Crystal  Theory  Dipole-induced potential shift at the interface [eV]
tetragonal CdSnAs<sub>2</sub>(110)/rhombohedral Sb<sub>2</sub>TeSe<sub>2</sub>(0001)  r2SCAN+rVV10  0.16
hexagonal AuSn(10-11)/tetragonal Cu<sub>2</sub>CdSiTe<sub>4</sub>(001)  r2SCAN+rVV10  0.22